DFT results

When NbPdAu7 (Imm2) is calculated with r2SCAN, the density ρ is 16.82 g/cc, the mean nearest-neighbour (NN) spacing is 2.822 Å, the lattice parameter a is 4.015 Å, the b-axis lattice constant is 8.798 Å, the c lattice constant is 8.821 Å and the mean bond length at the Pd site for 12-fold coordination is 2.901 Å. When Mo8C3P (#89) is calculated with r2SCAN, the density ρ is 9.344 g/cc, the mean nearest-neighbour (NN) spacing is 2.309 Å, the lattice parameter a is 5.382 Å, the c lattice constant is 5.120 Å, the mean bond length at the P site for 10-fold coordination is 2.466 Å and the mean bond length at the C site for 10-fold coordination is 2.381 Å. We ran r2SCAN on Sr2Ca3Bi2O2 (#115) and found that its density ρ is 5.236 g/cc, its mean nearest-neighbour (NN) spacing is 2.616 Å, its lattice parameter a is 4.937 Å, its c lattice constant is 9.698 Å, its mean bond length at the Sr site for 2-fold coordination is 2.508 Å and its mean bond length at the Ca site for 2-fold coordination is 2.416 Å. We ran r2SCAN on LuY2FeCo8 (#160) and found that its density ρ is 8.370 g/cc, its mean nearest-neighbour (NN) spacing is 2.523 Å, its lattice parameter a is 5.056 Å, its c lattice constant is 23.66 Å, its mean bond length at the Fe site for 6-fold coordination is 2.415 Å and its mean bond length at the Co site for 6-fold coordination is 2.467 Å. We ran r2SCAN on Mg2Y2Rh4SnSi3 (#8) and found that its density ρ is 6.609 g/cc, its mean nearest-neighbour (NN) spacing is 2.565 Å, its lattice parameter a is 15.38 Å, its b-axis lattice constant is 4.234 Å, its c lattice constant is 7.371 Å and its cell angle beta (conventional cell) is 118.3 deg. We ran r2SCAN on Ta3WMo4Ru4Pt4 (#71) and found that its density ρ is 15.65 g/cc, its mean nearest-neighbour (NN) spacing is 2.751 Å, its lattice parameter a is 7.817 Å, its b-axis lattice constant is 7.868 Å, its c lattice constant is 7.919 Å and its mean bond length at the W site for 12-fold coordination is 2.758 Å. We ran r2SCAN on BaCuF6 (#166) and found that its density ρ is 4.796 g/cc, its mean nearest-neighbour (NN) spacing is 1.951 Å and its mean bond length at the Cu site for 6-fold coordination is 1.831 Å. We ran r2SCAN on Al3Ga3NP3As2 (#6) and found that its density ρ is 3.930 g/cc, its mean nearest-neighbour (NN) spacing is 2.241 Å, its lattice parameter a is 6.577 Å, its b-axis lattice constant is 3.779 Å, its c lattice constant is 9.297 Å and its cell angle beta (conventional cell) is 90.32 deg. We ran HSE06 on Cs3La3TeS5 (Cm) and found that its density ρ is 4.428 g/cc, its mean nearest-neighbour (NN) spacing is 3.059 Å, its lattice parameter a is 7.625 Å, its b-axis lattice constant is 13.20 Å, its c lattice constant is 8.611 Å and its cell angle beta (conventional cell) is 107.3 deg. We ran r2SCAN on Cu3Ge (#194) and found that its density ρ is 8.825 g/cc, its c lattice constant is 4.176 Å and its mean bond length at the Cu site for 12-fold coordination is 2.595 Å. Measurements on Cu3Ge (P63/mmc) find a = 4.169, c = 7.499 Å (D0_18, phase stable above 636 C). When SrPtSbAs (Amm2) is calculated with r2SCAN, the density ρ is 8.110 g/cc, the mean nearest-neighbour (NN) spacing is 2.758 Å, the lattice parameter a is 4.917 Å, the b-axis lattice constant is 4.576 Å, the c lattice constant is 17.45 Å and the mean bond length at the As site for 3-fold coordination is 2.650 Å. When Pd2Cd5In (#156) is calculated with r2SCAN, the density ρ is 9.158 g/cc, the mean nearest-neighbour (NN) spacing is 2.747 Å, the lattice parameter a is 4.683 Å, the c lattice constant is 8.496 Å, the mean bond length at the In site for 3-fold coordination is 2.909 Å and the mean bond length at the Cd site for 3-fold coordination is 2.826 Å. When Mg2Hf2Pt4Sb3As (#5) is calculated with r2SCAN, the density ρ is 10.89 g/cc, the mean nearest-neighbour (NN) spacing is 2.691 Å, the lattice parameter a is 8.853 Å, the b-axis lattice constant is 12.59 Å, the c lattice constant is 6.252 Å and the cell angle beta (conventional cell) is 134.6 deg. When HgZnCd2S4 (#38) is calculated with PBEsol, the density ρ is 5.471 g/cc, the mean nearest-neighbour (NN) spacing is 2.430 Å, the lattice parameter a is 4.039 Å, the b-axis lattice constant is 8.110 Å, the c lattice constant is 11.47 Å and the mean bond length at the Zn site for 4-fold coordination is 2.370 Å. When Hf4V4Si3Ge (Amm2) is calculated with r2SCAN, the density ρ is 9.303 g/cc, the mean nearest-neighbour (NN) spacing is 2.609 Å, the lattice parameter a is 5.192 Å, the b-axis lattice constant is 5.193 Å, the c lattice constant is 14.23 Å and the mean bond length at the Ge site for 9-fold coordination is 2.667 Å. We ran HSE06 on Pb12S10TeSe (#12) and found that its density ρ is 7.600 g/cc, its mean nearest-neighbour (NN) spacing is 2.955 Å, its lattice parameter a is 14.14 Å, its b-axis lattice constant is 12.81 Å, its c lattice constant is 7.379 Å and its cell angle beta (conventional cell) is 99.91 deg. When Ba3Sr5Ca2Zn2 (#44) is calculated with r2SCAN, the density ρ is 3.136 g/cc, the mean nearest-neighbour (NN) spacing is 3.776 Å, the lattice parameter a is 5.809 Å, the b-axis lattice constant is 5.815 Å, the c lattice constant is 33.27 Å and the mean bond length at the Ba site for 5-fold coordination is 3.738 Å. When Hg2AlGa3Se4Te4 (#5) is calculated with HSE06, the density ρ is 5.873 g/cc, the mean nearest-neighbour (NN) spacing is 2.526 Å, the lattice parameter a is 8.730 Å, the b-axis lattice constant is 11.32 Å, the c lattice constant is 8.378 Å and the cell angle beta (conventional cell) is 91.08 deg. When Sr3CaZr4O12 (Pm) is calculated with r2SCAN, the density ρ is 5.212 g/cc, the mean nearest-neighbour (NN) spacing is 2.175 Å, the lattice parameter a is 5.750 Å, the b-axis lattice constant is 8.173 Å, the c lattice constant is 5.829 Å and the cell angle beta (conventional cell) is 90.14 deg. We ran r2SCAN on TaMo2BC (#26) and found that its density ρ is 11.29 g/cc, its mean nearest-neighbour (NN) spacing is 2.330 Å, its lattice parameter a is 3.066 Å, its b-axis lattice constant is 6.138 Å, its c lattice constant is 6.184 Å and its nearest-neighbor distance averaged over B atoms is 2.379 Å. When Cd2HgZn3Te6 (P31m) is calculated with PBEsol, the density ρ is 6.182 g/cc, the mean nearest-neighbour (NN) spacing is 2.680 Å, the lattice parameter a is 7.663 Å, the c lattice constant is 7.327 Å, the mean bond length at the Cd site for 4-fold coordination is 2.780 Å and the mean bond length at the Hg site for 4-fold coordination is 2.790 Å. When Ba3Mg6Pt3AgAu2 (#42) is calculated with PBEsol, the density ρ is 7.766 g/cc, the mean nearest-neighbour (NN) spacing is 2.842 Å, the lattice parameter a is 6.203 Å, the b-axis lattice constant is 18.65 Å, the c lattice constant is 12.16 Å and the mean bond length at the Au site for 5-fold coordination is 2.790 Å. We ran r2SCAN on HfZrCo2Ni2Zn2 (#115) and found that its density ρ is 9.777 g/cc, its mean nearest-neighbour (NN) spacing is 2.594 Å, its mean bond length at the Zr site for 8-fold coordination is 2.606 Å and its mean bond length at the Hf site for 8-fold coordination is 2.590 Å. When Ga8Al2N4As3P3 (Pm) is calculated with r2SCAN, the density ρ is 4.750 g/cc, the mean nearest-neighbour (NN) spacing is 2.122 Å, the lattice parameter a is 6.328 Å, the b-axis lattice constant is 3.643 Å, the c lattice constant is 15.09 Å and the cell angle beta (conventional cell) is 98.10 deg. We ran PBEsol on Co3Al (#139) and found that its density ρ is 7.706 g/cc, its mean nearest-neighbour (NN) spacing is 2.425 Å and its mean bond length at the Co site for 8-fold coordination is 2.425 Å. We ran r2SCAN on MgHg4STe2Se2 (#6) and found that its density ρ is 6.890 g/cc, its mean nearest-neighbour (NN) spacing is 2.656 Å, its lattice parameter a is 7.669 Å, its b-axis lattice constant is 4.431 Å, its c lattice constant is 18.22 Å and its cell angle beta (conventional cell) is 97.93 deg. When Y2Mg3SiGe (#2) is calculated with r2SCAN, the density ρ is 3.731 g/cc, the mean nearest-neighbour (NN) spacing is 2.741 Å, the lattice parameter a is 5.692 Å, the b-axis lattice constant is 8.223 Å, the c lattice constant is 8.225 Å and the nearest-neighbor distance averaged over Si atoms is 2.477 Å. When LiAgIn4Se6I2 (#1) is calculated with PBEsol, the density ρ is 5.188 g/cc, the mean nearest-neighbour (NN) spacing is 2.592 Å, the lattice parameter a is 7.212 Å, the b-axis lattice constant is 8.251 Å, the c lattice constant is 8.483 Å and the mean bond length at the Ag site for 4-fold coordination is 2.649 Å. We ran r2SCAN on SrS6 (#15) and found that its density ρ is 2.463 g/cc, its mean nearest-neighbour (NN) spacing is 2.172 Å, its lattice parameter a is 10.08 Å, its b-axis lattice constant is 8.811 Å, its cell angle beta (conventional cell) is 111.5 deg and its mean bond length at the Sr site for 8-fold coordination is 3.184 Å. When AgAu5 (#2) is calculated with PBEsol, the density ρ is 17.86 g/cc, the mean nearest-neighbour (NN) spacing is 2.863 Å and the mean bond length at the Ag site for 12-fold coordination is 2.878 Å. We ran r2SCAN on Nb4NiPdS8 (P-1) and found that its density ρ is 5.500 g/cc, its mean nearest-neighbour (NN) spacing is 2.428 Å, its lattice parameter a is 6.627 Å, its b-axis lattice constant is 6.783 Å, its c lattice constant is 6.904 Å and its mean bond length at the Pd site for 6-fold coordination is 2.511 Å. When AgIn2AsTe2 (I-4m2) is calculated with r2SCAN, the density ρ is 5.759 g/cc, the mean nearest-neighbour (NN) spacing is 2.722 Å and the mean bond length at the Ag site for 4-fold coordination is 2.774 Å.